Simulation summary

Calculations on dissociative electron attachment to gas-phase MoO₂Cl(NH₂) yielding O⁻ and MoOCl(NH₂) with PBE0-D3(BJ)//ωB97X-D3(BJ) (remark: not checked against measurements; a ground state's spin is unsure) yield a thermochemical threshold energy at 0 K of 4.89 eV.